Si(111) with one F bonded to every outermost Si atom, etch step (*Si)3Si• + CF4(g) → (*Si)3SiF + CF3(g) (the dangling bond taking F from CF4), 1.15 nm² slab cell
functional: r²SCAN+rVV10
product-state length of the new Si-F bond: 1.60 angstrom

β-Si3N4(0001) terminated with 6.0 NH2/nm² and 6.0 NH/nm², etch step (*N)2(*NH)SiF + HF(g) + H2O(g) → (*N)(*NH)SiF2 + *NH + H2O(g) (HF breaking the Si-N back bond (to *N), with H2O as the proton's relay), 1.50 nm² slab cell
functional: r²SCAN+rVV10
product-state length of the new Si-F bond: 1.60 angstrom
product-state length of the new N-H bond: 1.01 angstrom

F-terminated α-cristobalite SiO2(101) (4.9 F nm⁻²), etch step (*O)2SiF2 + HF(g) + NH3(g) → (*O)SiF3 + *OH + NH3(g) (HF breaking the Si-O back bond, with NH3 as the proton's relay; once the site has reacted with 1 HF), A_cell = 1.63 nm²
functional: r²SCAN+rVV10
final-state length of the newly formed Si–F bond: 1.57 angstrom
final-state length of the newly formed O–H bond: 0.96 angstrom